First-principles data

With r²SCAN, we obtain for AgZn$_2$InS$_4$ [I-42m] a V/N of 21.9 Å3/atom. With r2SCAN+rVV10, we obtain for the (011) facet of CuIn$_{31}$Sn$_{16}$Se$_{16}$ [P2] an E$_{surf}$ of 0.53 J/m².